DFT results

| Compound | Space group | System | Functional | Remark | Result |
|---|---|---|---|---|---|
| otherwise clean Si(001)-2×1 | - | reaction SiH3* → SiH2* + H* (decomposition of an adsorbed fragment; the group's H moves to a surface Si atom that is three or more bonds from its site, and its Si atom bonds to a surface Si atom that is two bonds from its site) at the two atoms of one dimer (Si-SiH3 and Si-H), 2.36 nm² cell | transition-state theory on rev-vdW-DF2//r2SCAN+rVV10 | r2SCAN+rVV10 missed its lab check on barriers; a bare dimer is flat rather than buckled in some state; a spin crossing wasn't calculated | log10[k(400 °C)/s⁻¹] 5.6; log10[k(600 °C)/s⁻¹] 7.2; log10[k(800 °C)/s⁻¹] 8.2 |
| a Si vacancy with added H near the interface of SiO2 on 4H-SiC(11-20) | - | 2.3 Å into the 4H-SiC from interface 1 | HSE06 | one site in one model; the defect moves or rebonds away from this site; its rebonding leaves an atom further out short of a bond; the passivant doesn't stay bonded at the defect; its depth differs with its charge; not checked against measurements | H trapping energy relative to the H interstitial 6.8 Å into 4H-SiC (positive = bound), EF = EV of 4H-SiC 1.22 eV; binding energy (positive if bound) relative to interstitial H 6.8 Å into the 4H-SiC, Fermi level at mid-gap of 4H-SiC 3.33 eV |
| hydroxylated anatase TiO2(001), with 4.7 terminal OH per nm² | - | recoil ejection of O from the surface, kick along the outward normal to the O atom, which has 2 O-Ti bonds to the surface and lies 1.62 Å below the highest atom, 1.28 nm² cell at 0 K, one trajectory after a recoil of 10.4 eV | r2SCAN molecular dynamics | - | net potential-energy increase ΔEp after 4.92 fs 1.48 eV; net potential-energy increase ΔEp after 10.56 fs 4.44 eV; net potential-energy increase ΔEp after 16.55 fs 6.58 eV; net potential-energy increase ΔEp after 25.43 fs 7.92 eV; net potential-energy increase ΔEp after 37.43 fs 8.75 eV; net potential-energy increase ΔEp after 52.43 fs 9.11 eV |
| α-Al2O3 | R-3c | Ru on Al's site, charge 0, spin 1/2, about C3 symmetry, nucleus: Al with 6 O at 1.85 to 1.99 Å, 3.54 Å from the atom with the most spin, mean of 3 alike | DD-PBE0 on HSE06 geometries | the isotropic part lacks core polarization | isotropic hyperfine parameter a for ²⁷Al 2.70 MHz; axial part b of the aluminum-27 hyperfine interaction (A∥ = A_iso + 2b) 0.67 MHz |
| monoclinic HfO₂ | - | Mn(Hf), charge -2, 5 unpaired electrons, no free-carrier scattering, 1e20 defects/cm³, averaged over directions | PBEsol (partly with r2SCAN force constants) + T-matrix and Boltzmann transport | the same calculation in r2SCAN missed its lab check on dopants that give free carriers; the defect's scattering is probably a little low; leaves out scattering by the defect's spin or reorientation; the host's anharmonic force constants fit less well than usual | loss of lattice thermal conductivity (LTC) at 300 K 14 %; excess thermal resistivity at 300 K 13 m K/kW |
| (101) surface of α-cristobalite SiO₂ with 4.9 Q³ silanols/nm² | - | band of the torsion of OH bonded to Si (one mode per cell) at the reacting site before the step O-HfCl(OH)2* + H2O → O-Hf(OH)3* + HCl (earlier: HfCl4 binds at O-H and loses Cl as HCl, then H2O replaces the grafted group's Cl with OH, releasing HCl (twice)), 1.6 nm² cell | PBEsol | not checked against measurements; rough, from few k-points | IR band intensity per simulation cell (sum over both field directions parallel to the surface) 160 km/mol |
| a-ZrF₄ | - | reaction Zr(acac)3* + F* + Sn(acac)2(g) → Zr(acac)4* + SnF(acac)(g) at a top Zr atom (originally bonded to 6 F), 1.39 nm² cell | RPBE//r2SCAN+rVV10 | not checked against measurements; a state may be metastable; crowded by its periodic images; one site of one small amorphous model | ligand-uptake reaction energy 1.03 eV |
| amorphous In-Zn-O with In:Zn = 2:1 | - | O atom (bonded to 3 In and 1 Zn; 3.51 Å from the defect) at an O vacancy holding two H (charge 0; as two H on metals; the missing O was bonded to 4 In; nearest metals In at 1.9 Å, In at 2.1 Å, In at 2.4 Å, In at 2.6 Å and In at 3.4 Å) | LAK on r2SCAN geometries | such values missed their lab check; a learned potential made the glass | oxygen-17 quadrupolar coupling C_Q -2.20 MHz |
| additional zinc atom in the amorphous SnO₂ matrix | - | charge +2, Fermi level at mid-gap, mean over cells' lowest sites | r2SCAN+rVV10 on r2SCAN geometries | not checked against measurements; a learned potential made the glass | solution energy referenced to bulk Zn -3.93 eV; solution energy with a gas-phase Zn atom as reference -5.62 eV |
| Al₃Ni₂ | P3̄m1, #164 | vacancy-assisted Pd migration, on Ni's site, paired with a vacancy of Ni | PBEsol on r2SCAN geometries | not checked against measurements; the whole cell distorts, so it may depend on the cell's size; activation energies built on it missed their lab check | migration barrier within the (001) plane 2.52 eV; upper bound on the 3D migration barrier 2.62 eV; highest transition-state energy among the impurity hops, referenced to the ground-state impurity–vacancy complex 2.52 eV |
| Ru(101̄0) + 13.1 H/nm² (adsorbed on the bare surface) | - | 0.92 nm² cell | r2SCAN+rVV10 | r2SCAN+rVV10's magnetism here may be an artefact; this method missed its lab check on level shifts | work function 5.47 eV; ΔWF vs. unmodified surface 0.61 eV |
| O-site N in amorphous Ga-Zn mixed oxide ([Ga]:[Zn] = 1:5) | - | at an O site originally bonded to Zn at 1.93 Å, Zn at 1.95 Å, Zn at 1.95 Å, Zn at 2.02 Å | r2SCAN | a learned potential made the glass; not checked against measurements, and a related check on crystals missed; one site in one model | reaction energy for filling the oxygen vacancy with ½N₂ (charge state +2 → -1, Fermi level at the CBM, negative if favorable) -1.27 eV |
| dissociative step Si₂Cl₆* → 2 SiCl₃* on the Si-terminated NiSi₂(111) slab precovered to 15.6 Si nm⁻² | - | 1.15 nm² cell | r2SCAN+rVV10//rev-vdW-DF2 | the same calculation in rev-vdW-DF2 missed its lab check on clean surfaces' barriers; a lower path, on which other bonds change too, may exist; only an estimate, as no saddle converged; the clean surface's value is doubtful; further bonds break past the saddle; it binds differently on the clean surface | TS energy shift, covered minus clean surface, gas-referenced 1.52 eV |
| one-layer-thick 2D WSe₂ | - | one impact of a neutral 15 eV Ar atom, incident along the normal, on a line that passes 0.51 Å from Se at the top and 1.48 Å from W 1.7 Å below the top, slab at 0 K, depths below the host's highest atom, negative above it | r2SCAN molecular dynamics | one trajectory, not a mean | instantaneous slab kinetic energy (t = 1.3 fs) 0.00 eV; instantaneous slab kinetic energy (t = 8.9 fs) 0.00 eV; instantaneous slab kinetic energy (t = 16.6 fs) 0.01 eV; instantaneous slab kinetic energy (t = 24.9 fs) 0.27 eV; instantaneous slab kinetic energy (t = 31.3 fs) 1.98 eV; instantaneous slab kinetic energy (t = 40.8 fs) 6.23 eV |
| amorphous oxide with a metal composition of In:Ga:Zn = 1:4:1 | - | O atom (neighbours Ga at 1.87 Å (which has 4 O), Zn at 1.97 Å (4 O), Zn at 2.08 Å (4 O), Ga at 2.10 Å (5 O); 2.49 Å from the defect) at interstitial H (charge -1; as H on metal; nearest metals Ga at 1.7 Å, Zn at 1.8 Å, Ga at 2.8 Å, Ga at 3.0 Å and Ga at 3.1 Å) | r2SCAN | such values missed their lab check; a learned potential made the glass; usually not the lowest form at this charge | oxygen-17 quadrupolar coupling C_Q -2.78 MHz; η (EFG) 0.29 |
| gaseous WCp2 | - | name: bis(cyclopentadienyl)tungsten | r2SCAN-D4//ωB97X-D3(BJ) | - | EA (adiabatic) 0.35 eV |